Simulation summary

## Zr4Ta2Si4C (C2/m)
SCAN results
D(E) averaged from about 0.4 eV below to about 0.4 eV above E$_F$: 0.416 states/eV per atom

## Au$_2$CuAg$_3$In$_8$ intermetallic (P1, #1)
GGA-PBEsol results
D(E) averaged from about 0.4 eV below to about 0.4 eV above E$_F$: 0.375 states/eV per atom
enthalpy of mixing ΔH$_{mix}$ from the C2/m end members AuAg$_2$In$_4$ and AuCu$_2$In$_4$: 6.294 meV atom⁻¹

## Zr5AlSn3 (P63/mcm)
HSE results
D(E) averaged from about 0.4 eV below to about 0.4 eV above E$_F$: 0.518 states/eV per atom

## L12 PdCu$_3$ (Pm-3m, #221), Li substitutional on Cu, 4.17% Li doping
rev-vdW-DF2 results
D(E) averaged from about 0.4 eV below to about 0.4 eV above E$_F$: 0.390 states/eV per atom

## Ba2AgGa3 (Fmmm), Sr substituting for Ba (next to 2 Ag and 10 Ga), 1 in 8
r2SCAN+SOC results
D(E) averaged from about 0.4 eV below to about 0.4 eV above E$_F$: 0.625 states/eV per atom

## vanadium tantalum niobium carbide (VTaNbC$_3$) (P3m1, #156), neutral antisite Ta on the Nb sublattice (site 2 of 2), 48-atom supercell
GGA-PBEsol results
D(E) averaged from about 0.4 eV below to about 0.4 eV above E$_F$: 0.411 states/eV per atom

## Sc$_3$Ir$_2$Zn intermetallic (P4/mmm, #123), neutral antisite Ir on the Sc sublattice (14-fold site), 24-atom supercell
vdW-DF2 results
D(E) averaged from about 0.4 eV below to about 0.4 eV above E$_F$: 0.518 states/eV per atom

## CaPdIn$_4$ intermetallic (P2$_1$/m, #11)
OFR2 results
D(E) averaged from about 0.4 eV below to about 0.4 eV above E$_F$: 0.360 states/eV per atom

## In3AlN2P2 (P3m1)
GGA-PBEsol results
D(E) averaged from about 0.4 eV below to about 0.4 eV above E$_F$: 0.075 states/eV per atom

## Ge$_3$BiGaTe$_6$ (Cm, #8), neutral Cu at an interstitial site, 33-atom supercell
LDA results
D(E) averaged from about 0.4 eV below to about 0.4 eV above E$_F$: 0.337 states/eV per atom

## Rh$_3$Cu$_5$ intermetallic (Cmmm, #65)
rMS-RPBEl results
D(E) averaged from about 0.4 eV below to about 0.4 eV above E$_F$: 1.022 states/eV per atom
spin polarization near the Fermi level: -15.58 %
maximum atom-resolved spin moment: 0.675 Bohr magnetons

## Mg2Y3Ag (P4/mmm), neutral Ag vacancy, 24-atom cell
r²SCAN results
D(E) averaged from about 0.4 eV below to about 0.4 eV above E$_F$: 0.931 states/eV per atom

## H$_2$I$_3$ (Fdd2, #43), Te substitutional on I (site 1 of 2), 1 of 18 replaced
rVV10 results
remark: doubtful
D(E) averaged from about 0.4 eV below to about 0.4 eV above E$_F$: 0.237 states/eV per atom

## CaYSn$_2$ intermetallic (P4/mmm, #123), La substitutional on Y, 10% La doping
mTASK results
D(E) averaged from about 0.4 eV below to about 0.4 eV above E$_F$: 0.479 states/eV per atom

## PdCu2Zn3 (P4/mmm)
LDA results
D(E) averaged from about 0.4 eV below to about 0.4 eV above E$_F$: 0.278 states/eV per atom

## Au$_3$GaAl$_2$ intermetallic (P2$_1$/m, #11), neutral Au-site vacancy (next to 3 Al, 3 Au and 3 Ga), 24-atom supercell
HSE results
D(E) averaged from about 0.4 eV below to about 0.4 eV above E$_F$: 0.246 states/eV per atom